Ca5Pd2Ge (Fmmm, no. 69), Cu_Pd defect, site fraction 1/8
functional: r2SCAN+rVV10
substitution energy: 1.35 eV

FeSeS (P21/c, no. 14), Cl_S defect, site fraction 1/8
functional: PET-OMat-S (machine-learned potential)
substitution energy: 0.67 eV

zinc metasilicate (Ibam, no. 72), Cu_Si defect, site fraction 1/8
functional: PBEsol
substitution energy: 9.73 eV

niobium monosulfide (P3m1, no. 156), vanadium-on-Nb substitution, site fraction 1/18
functional: optB88-vdW
remark: doubtful: it includes the strain energy of another functional's geometry
substitution energy: 0.19 eV

stannite Cu2ZnSiTe4, Sc_Zn defect, site fraction 1/5
functional: r2SCAN+D3(BJ)
remark: doubtful
substitution energy: -0.73 eV

Hf4Se7Te (P3m1), As substituting for Se (site 6 of 7), 1 in 21
functional: N12
remark: doubtful: it includes the strain energy of another functional's geometry
substitution energy: 1.98 eV

Zr2AuAg (I4/mmm, no. 139), Zn_Ag defect, site fraction 1/8
functional: r2SCAN+SOC
remark: doubtful: it includes the strain energy of another functional's geometry
substitution energy: -0.48 eV

Ir2Rh7 (P-31m, no. 162), Ni_Ir defect, site fraction 1/6
functional: r2SCAN
substitution energy: 0.43 eV

Nb4N5 (I4/m, no. 87), C_N defect (5-fold site), site fraction 1/20
functional: r2SCAN+D3(BJ)
substitution energy: 1.72 eV

Zr2VMnGe2 (P-4m2, no. 115), Cu_Mn defect, site fraction 1/4
functional: r2SCAN
remark: doubtful
substitution energy: 0.92 eV

zirconium silicate (I41/amd, no. 141), Na_Si defect, site fraction 1/6
functional: LDA
remark: doubtful: it includes the strain energy of another functional's geometry
substitution energy: 11.67 eV

stannite-type copper zinc germanium sulfide, Re_Zn defect, site fraction 1/5
functional: MACE-MPA-0 (machine-learned potential)
substitution energy: 3.04 eV